DFT results

We ran r²SCAN on LaNi2As2 (space group P4/nmm) and found that its volume is 17.0 Å³/atom.
When GeMg$_{2}$Te$_{4}$ (121) (space group Pnma, orthorhombic) is calculated with r²SCAN+rVV10, the specific surface energy is 0.42 J/m².
We ran r²SCAN+rVV10 on the (101) surface of Cs3AsS4 (space group Pnma) and found that its specific surface energy is 0.32 J/m².
When α-titanium(II) oxide (101) is calculated with r²SCAN, the specific surface energy is 1.43 J/m².
We ran r²SCAN on F$_{5}$NaOY$_{2}$ (space group I-4m2, tetragonal) and found that its formation energy per atom is -4.04 eV/atom.
When CoGa$_{2}$V (space group Fm-3m, cubic) is calculated with r²SCAN+rVV10, the K$_{0}$ is 161 GPa.
We ran HSE06+D3 on SiAsSe (space group Pnna) and found that its formation energy per atom is -0.29 eV/atom.
When Fe$_{2}$InRe (010) (space group Cmcm, orthorhombic) is calculated with RPBE, the RPBE-calculated adsorption energy E$_{ads}$ for OH is 0.39 eV.
When Al$_{16}$O$_{23}$ (space group C2, monoclinic) is calculated with r²SCAN+rVV10, the ρ$_{calc}$ is 3.94 g/cm³, the E$_{hull}$ (compound itself excluded from the hull) is 50 meV atom⁻¹ and the cohesive energy E$_{c}$ is 6.48 eV/atom.
We ran r²SCAN+rVV10 on NaLiZnGa2Te5 (space group P212121) and found that its K$_{0}$ is 33 GPa.
When Cd$_{2}$GeHgS$_{6}$Sr (space group Cc, monoclinic) is calculated with HSE, the total magnetic moment per atom is 0.00 μ_B/atom.
We ran DD-r²SCANH with spin-orbit coupling on Ba$_{3}$F$_{5}$I (space group P4/nmm, tetragonal) and found that its calculated bandgap is 6.50 eV.
When Sr4Cu(PO4)3 (space group I-42d) is calculated with the study of doping limits (r²SCAN, against HSE06's band edges), the depth of the n-type pinning level below the bottom of the conduction band is 3.88 eV.
When BaLa4Y3Sb3Te5 (space group P4/mmm) is calculated with r²SCAN+rVV10, the K$_{0}$ is 56 GPa.
We ran r²SCAN+rVV10 on AgAlTeS (space group I212121) and found that its ρ$_{calc}$ is 4.85 g/cm³, its E$_{hull}$ (compound itself excluded from the hull) is 66 meV atom⁻¹ and its cohesive energy E$_{c}$ is 3.74 eV/atom.
When AgMgNaO$_{4}$Sn (space group P2$_{1}$/c, monoclinic) is calculated with r²SCAN+rVV10, the formation energy per atom is -1.91 eV/atom.